Calculated properties

## paraelectric antimony sulfoiodide
revPBE+D3 results
formation energy from the elements: -0.38 eV atom⁻¹
experimental value: SbSI (phase not stated): formation enthalpy = -25.4 kcal/mol (vapour pressure measurement)